At the PBE0-D3(BJ)//ωB97X-D3(BJ) level, the gas-phase dissociative ionization e⁻ + Me2O → OCH3 + CH3⁺ + 2 e⁻ (parent molecule: dimethyl ether) shows a thermodynamic threshold (T = 0 K) of 13.35 eV.
According to PBEsol ΔSCF on r²SCAN+rVV10 geometries, a surface Hf atom (bonded to 6 O, and to Cl of the adsorbate; 0.6 Å below the adsorbate-free surface's top heavy atom) beside intact adsorbed MoO2Cl2 on HfO2(001) (monoclinic, clean surface) (adsorbed at a surface density of 0.95 × 10¹⁴ per cm²) (remark: its lab check passed, but had no case like this; the surface is metastable, as it has a lower form; partly dissociated, with a bond stretched by over 18%; at best metastable, as a reacted form is lower; a bond of the surface opens; less sure for a transition metal in a compound) has an EB(Hf 4f7/2) − EB(substrate Hf 4f7/2) of 0.06 eV.
According to binary-encounter-Bethe (BEB) theory on Hartree-Fock orbitals with an ωB97M-V threshold, gaseous RhCl2(OH) (name: dichloro(hydroxo)rhodium) (remark: not checked against measurements; Hartree-Fock's electronic state may differ from DFT's; a ground state's spin is unsure) has an ionization rate constant Kiz for Maxwellian electrons at Te = 2 eV of 2e-16 m³/s, an ionization rate constant Kiz for Maxwellian electrons at Te = 3 eV of 1.9e-15 m³/s, an ionization rate constant Kiz for Maxwellian electrons at Te = 5 eV of 1.4e-14 m³/s and an ionization rate constant Kiz for Maxwellian electrons at Te = 10 eV of 7.7e-14 m³/s.
According to LAK on r²SCAN geometries, an In atom (neighbours O at 2.04, 2.12, 2.13, 2.20 and 2.31 Å; nearest metal Zn at 3.18 Å; 4.33 Å from the defect) at interstitial H (charge 0; as H on metal; nearest metals Zn at 1.7 Å, Zn at 2.0 Å, In at 3.1 Å, Ga at 3.1 Å and Zn at 3.3 Å) in In-Ga-Zn oxide (amorphous, 2:1:2 metal atomic ratio) (remark: a learned potential made the glass; the structure isn't a minimum in HSE06; the isotropic part lacks core polarization; this form is never the stable one in HSE06) has a ¹¹⁵In hyperfine tensor average (Axx + Ayy + Azz)/3 of -59.3 MHz, a principal value of A(¹¹⁵In) with the smallest magnitude of -56.1 MHz, an A_mid(¹¹⁵In) (hyperfine principal value of intermediate magnitude) of -60.4 MHz and a principal ¹¹⁵In hyperfine coupling constant of greatest magnitude of -61.6 MHz.